Calculated properties

According to r2SCAN+rVV10, Si$_{2}$H$_{6}$ on the 2×1 reconstructed Si(100) surface terminated by one Cl per dimer atom (adsorbed without dissociation, 0.85/nm²) (remark: at best metastable, as a reacted form is lower in r2SCAN+rVV10) has a vacuum level shift ΔE$_{vac}$ due to adsorption of 0.05 eV.